formula & space group & functional & result \\
\hline
LaPt3Ge & I4mm & DFT-r2SCAN & average Bader volume per La atom 19.9 Å^3; average Bader volume per Pt atom 20.8 Å^3; average Bader volume per Ge atom 13.7 Å^3 \\
NiCo3(PO4)4 & Pm & r²SCAN+U & C44 58.8 GPa; C55 56.9 GPa; C66 46.6 GPa; C15 1.2 GPa; C25 -3.6 GPa; C35 -3.6 GPa \\
TlInBr3 & P2_1/c & r²SCAN+rVV10 & mean atomic volume 34.9 A^3/atom \\
TlNdP2S7 & P21/c & r²SCAN+rVV10 & bulk elastic modulus 30 GPa \\
ordered Sr0.75Ca0.25Au & Im-3m & DFT-r2SCAN & number of electrons in occupied 5d states per Au atom 9.9; occupied Au 5d band centre relative to EF -4.65 eV \\
ordered Ge0.4375Si0.5625 & P1 & r²SCAN shifted to the HSE06 gap & n(589 nm) at 19° from c 4.08; index of refraction at 19° to the b-axis for a wavelength of 589 nm 4.09; RI at 589 nm (vibration direction 3° from a) 4.11 \\
NiRh6Ga5 & Immm & DFT-r2SCAN & product of resistivity and electron mean free path along the least favourable axis 44.3 ×10⁻¹⁶ Ω m² \\
Pd4AgS & C2/c & DFT-r2SCAN & Pd–S nearest-neighbor distance 2.29 angstrom; Pd–Ag nearest-neighbor distance 2.76 angstrom \\
Ca2LuSe3 & P-3m1 & DFT-r2SCAN & mean atomic volume 24.4 A^3/atom \\
C14H9ClN2O2 & P2_1 & r²SCAN+rVV10 & b-axis hole effective mass 2.2 m_e; hole effective mass mh* at 19° from [001] 38 m_e \\
CeGd2TaO7 & Cmcm & DFT-HSE06 & calculated band-gap energy 3.14 eV \\
AgVTeO6 & P-31c & r²SCAN shifted to the HSE06 gap & RI (long-wavelength limit) 2.60; optical dielectric constant 6.76; RI at 589 nm 3.40; optical birefringence (λ → ∞) 0.138; birefringence at a wavelength of 589 nm 0.253; threshold energy for direct absorption of 1 per micrometer 1.38 eV \\
PuS2O9 & P-1 & r²SCAN+U & largest local spin moment inside an integration sphere 1.62 Bohr magnetons \\
PtP2O6 & Pmna & DFT-r2SCAN & rigidity modulus 21.6 GPa; Young's modulus 54.4 GPa; Poisson's ratio ν 0.26; calculated density 4.79 g/cc; bulk modulus (K) 29.7 GPa; universal anisotropy index A^U 2.8 \\
HfCr2Al4 & I4/mmm & DFT-r2SCAN & largest local spin moment inside an integration sphere 2.75 Bohr magnetons \\
FrMnVF6 & Imma & DFT-HSE06 & calculated band-gap energy 3.36 eV \\
CuPd3F9 & Cc & DFT-r2SCAN & electron DOS mass mde 16 m_e; effective density of states for electrons at T = 300 K 1.6e+21 cm⁻³; energy separation to the next conduction band of the same spin 0.00 eV; hole mass 29 m_e; effective hole mass for density of states calculations 16 m_e; effective density of states in the valence band at 300 K 1.6e+21 cm⁻³ \\
HgGa4As4S & R3m & DFT-r2SCAN & C11 127 GPa; C12 39.5 GPa; C13 35.7 GPa; C33 148 GPa; C44 35.2 GPa; C14 -11.7 GPa \\
Cu2O(SeO4) & C2/m & DFT-r2SCAN & C44 20.3 GPa; C55 42.2 GPa; C66 21.1 GPa; C15 20.7 GPa; C25 23.7 GPa; C35 47.6 GPa \\
C20H24F6N6O2Si & P-1 & r²SCAN+rVV10 & bulk elastic modulus 18 GPa \\
C16H16Cl2N2O3 & P-1 & r²SCAN+rVV10 & hole mass 2° off the a-axis 12 m_e; effective mass of holes at 10° to the ac-plane normal 39 m_e \\
SrCrF5 & P2_1/c & r²SCAN+U & a-axis hole effective mass 44 m_e \\
BiIn2SnSe4 & P2/m & r²SCAN+rVV10 & Bi–Se nearest-neighbor distance 2.97 angstrom; In–Se nearest-neighbor distance 2.99 angstrom; Sn–Se nearest-neighbor distance 2.99 angstrom \\
TlHg2MnCl8 & P-1 & r²SCAN+U+rVV10 & largest local spin moment inside an integration sphere 3.74 Bohr magnetons \\
Au3Zn5 & Cmmm & DFT-r2SCAN & E_f -0.17 eV atom⁻¹ \\
Ag4InSb & F-43m & DFT-r2SCAN & volume-normalised absorption cross-section of a small spherical particle in water over 400–700 nm 13 μm²/μm³; volume-normalised absorption cross-section of a small spherical particle in water over 700–1350 nm 4.4 μm²/μm³ \\
Ti2NbSi & P4/mmm & DFT-r2SCAN & interband imaginary permittivity ε″ at 3 eV 16; interband imaginary permittivity ε″ at 5 eV 10 \\
Na2Li2PaSe4 & C2/m & DFT-r2SCAN & Li–Se nearest-neighbor distance 2.54 angstrom; Pa–Se nearest-neighbor distance 2.87 angstrom; Na–Se nearest-neighbor distance 2.98 angstrom \\
ZnAl2Cl8 & C2/m & r²SCAN+rVV10 & Zn-site Vzz 2.99 ×10²¹ V/m²; (Vxx − Vyy)/Vzz at the Zn site 0.25; magnitude of e²qQ/h at the Zn site 8.83 MHz; highest Zn NQR frequency 2.62 MHz; Al-site Vzz -1.78 ×10²¹ V/m²; (Vxx − Vyy)/Vzz at the Al site 0.64 \\
Ag2HgSeBr2 & Cmc2_1 & r²SCAN+rVV10 & number of electrons in occupied 4p states per Br atom 5.6; normalized first moment of the occupied Br 4p projected density of states about the VBM -2.62 eV \\
Nb2WZn & P4/mmm & DFT-r2SCAN & product of resistivity and electron mean free path along the least favourable axis 23.4 ×10⁻¹⁶ Ω m² \\
NiV(BO3)2 & P-1 & r²SCAN+U & number of electrons in occupied 2p states per O atom 5.0; normalized first moment of the occupied O 2p projected density of states about the VBM -4.01 eV \\